DFT results

With MACE-MPA-0 (machine-learned potential), we obtain for tetragonal Hf2PdSb3 (P-4m2) a volume per atom of 21.8 Å^3/atom.
With RS-DDH, we obtain for monoclinic BiBr2SbTe2 (Pm) (on the lattice of BiSbTe2I2) a calculated band gap of 1.71 eV.
With DFT-r2SCAN, we obtain for trigonal Mo5Ti (P-3m1) an orientationally averaged unscreened plasma frequency of 6.743 eV, a free-carrier plasma energy in the ab plane of 6.930 eV, an unscreened plasma frequency along c of 6.353 eV, a ρ0λ averaged over transport directions of 8.194 10⁻¹⁶ Ω m², a ρλ figure of merit for basal-plane transport of 7.902 10⁻¹⁶ Ω m² and a ρλ along the c-axis of 8.847 10⁻¹⁶ Ω m².
Calculations on Mn3Ge (I4/mmm) (+1% biaxial strain in the (100) plane) with DFT-PBEsol (remark: not the ground state) yield a volume per atom of 11.6 Å^3/atom.
Calculations on orthorhombic AuInNiPd (Pmmm) (-3% biaxial strain in the (001) plane, other dimensions held) with DFT-r2SCAN yield a mean nearest-neighbour distance of 2.674 Å, a shortest bond length from Au to its first coordination sphere of 2.674 Å and a longest Au bond length in the first coordination shell of 2.825 Å.
Calculations on rhombohedral ordered Ge0.375Si0.625 (R3m) with MACE-MPA-0 (machine-learned potential) (remark: without LO-TO splitting) yield a top zone-centre optical mode of 396 cm-1.
With DFT-r2SCAN, we obtain for orthorhombic BaCaTe3Zn (Cmcm) (+2.25% shear strain between [001] and [100]) a static k value of 13.5.
With r²SCAN+SOC, we obtain for cubic AgSn2 (Fm-3m) (-0.8% biaxial strain in the (111) plane) (remark: doubtful) a mean density of states in a window of roughly ±0.2 eV centred on EF of 0.478 states/eV per atom and a mean magnitude of the group velocity on the Fermi surface of 10.50 10⁵ m/s.
With DFT-r2SCAN, we obtain for tetragonal PtRuSc2 (P4/mmm) (remark: doubtful) a mean magnitude of the group velocity on the Fermi surface of 5.521 10⁵ m/s.
With DFT (LDA), we obtain for Al2B3N4Sb (Imm2) a volume per atom of 10.3 Å^3/atom.
Calculations on Ca3SrTaNbO9 (P3m1) with HSE06+BSE yield an exciton binding energy (lowest direct state) of 0.687 eV and a n at 589 nm including e–h interaction of 2.067.
Calculations on monoclinic Si2TiV (P2/m) with PET-OMAD-S (machine-learned potential) yield a volume per atom of 13.4 Å^3/atom.
Calculations on rhombohedral BaLa2Pt3Sn3 (R32) with DFT-PBEsol (remark: doubtful: the cell and its end members may not have kept one structure) yield an excess enthalpy over a mechanical mixture of P-6m2 BaPtSn and P-6m2 LaPtSn of 35.66 meV per atom.
With r²SCAN+D3(BJ)-ATM, we obtain for tetragonal NbRuSi (I4mm) a formation energy from the elements of -0.58 eV per atom.
With DFT-HSE06, we obtain for hexagonal As2Ca3P (P-62m) (+0.75% uniaxial strain along [0001]) a calculated minimum direct band gap of 1.659 eV, a strain energy of 0.437 meV per atom and an axial stress under uniaxial loading (tensile positive) of 0.726 GPa.
With DFT-PBEsol, we obtain for YPb2SbO6 (C2/m) (+4.5% shear strain between [001] and [010]) a lowest ω_opt(Γ) (< 0 if imaginary) of -39.84 cm-1.